An O atom (bonded to 2 Ga and 1 Zn; 2.78 Å from the defect) at an O vacancy holding one H (charge -1; as H on metal; the missing O was bonded to 3 Ga; nearest metals Ga at 1.8 Å, Ga at 1.8 Å, Ga at 2.5 Å, Ga at 3.4 Å and Ga at 3.7 Å) in amorphous gallium-zinc oxide (5:1 Ga:Zn) was studied in r²SCAN (remark: not checked against measurements; a learned potential made the glass; metals trap two of the electrons; without the cell's charged background, about 0.2 eV higher per unit of positive charge; with the core hole its sign may differ), where its initial-state O 1s binding-energy shift (relative to its element's mean in the defect-free film) equals 0.17 eV and its initial-state O 1s binding-energy shift (relative to the same atom without the defect) equals -0.06 eV.
Within r²SCAN+rVV10, a C atom (in C6H5CoO; bonded to H, 2 C and Co, and to Ti of the surface) of the adsorbed product of the step CoCp(CO)2 → Co(C5H5)(CO)* + CO* on adsorbate-free Ti(0001) (adsorption density 0.84 nm⁻²) (remark: the product may have lower forms) is found to have a bond length C-H of 1.10 Å, a shortest bond length C-C of 1.43 Å, a longest bond length C-C of 1.44 Å, a bond length C-Co of 2.05 Å, a bond length C-Ti (to the surface) of 2.68 Å and a height above the adsorbate-free surface's top heavy atom of 2.7 Å.
Within r²SCAN+rVV10, one NO molecule in normal-density amorphous SiO<sub>2</sub> generated by bond switching (at one cell's bottleneck, in a ring of 7 Si and 7 O atoms, centred 2.3 Å from the nearest atom of the undisturbed glass, closest contact N to O 2.52 Å, at the transition state) (remark: the glass is a bond-switching model; the search can miss sites where the gas takes an electron or reacts) is found to have a harmonic wavenumber of the guest with the glass held still (highest mode) of 1930 cm-1, a harmonic wavenumber of the guest with the glass held still (2nd highest mode) of 340 cm-1, a harmonic wavenumber of the guest with the glass held still (3rd highest mode) of 260 cm-1, a harmonic wavenumber of the guest with the glass held still (4th highest mode) of 220 cm-1 and a harmonic wavenumber of the guest with the glass held still (5th highest mode) of 160 cm-1.
the elementary step SiH<sub>3</sub>Cl* → SiH<sub>3</sub>* + Cl* on the Si termination of tetragonal WSi<sub>2</sub>(112) at 16.9 nm⁻² F precoverage (surface cell area 1.24 nm²) was studied in harmonic transition-state theory on r²SCAN+rVV10//rev-vdW-DF2 (remark: the same calculation in rev-vdW-DF2 missed its lab check on clean surfaces' barriers; the layer has a lower arrangement that the search missed; the surface itself rearranges; the layer rearranges into a higher form than its reference, and a lower one may exist; may include a further rebuilding of the surface), where its log10 of the reaction probability per collision from the gas (300 °C, if the layer doesn't block it) equals -38.5.
Within HSE06 on r²SCAN geometries, an O atom (bonded to 1 In and 1 Ga; 2.79 Å from the defect) at an O vacancy holding one H (charge +1; as H on metal; the missing O was bonded to 4 Ga; nearest metals Ga at 1.9 Å, Ga at 2.2 Å, Ga at 2.3 Å, Ga at 2.5 Å and Ga at 3.3 Å) in amorphous indium-gallium oxide (1:5 In:Ga) (remark: such values missed their lab check; a learned potential made the glass) is found to have a quadrupole coupling C_Q of ¹⁷O of 5.57 MHz.
Bi solute atom at the Σ9 (114) symmetric tilt grain boundary about the [1-10] axis in body-centred cubic Mo (Γ = 1/0.84 atoms/nm²) was studied in r²SCAN (remark: this method missed its lab check), where its segregation energy from a substitutional site in bulk Mo (negative if bound) (most stable site) equals -1.97 eV.
Within HSE06 ΔSCF, an O atom (bonded to 3 Hf at 2.02 to 2.09 Å; 2.5 Å from the defect's centre; 3.3 Å into the monoclinic HfO2 from the interface) at an O vacancy (charge -2; 2.5 Å into the monoclinic HfO2 from the interface) in a stack of monoclinic HfO2(001) on amorphous SiO2 (remark: atoms' shifts narrowly missed their lab check; one small model of the interface) is found to have a core-level O 1s binding-energy shift (relative to the same atom without the defect) of -0.70 eV.
Within RPBE//rev-vdW-DF2, the reaction Hf(N(CH3)2)3Cp(NH)* → Hf(HN(CH3)2)(N(CH3)2)2CpN* on Hf/N-terminated HfN(100) (remark: this method puts whole depositions too far uphill) is found to have a reaction energy (each species adsorbed separately) of 0.46 eV.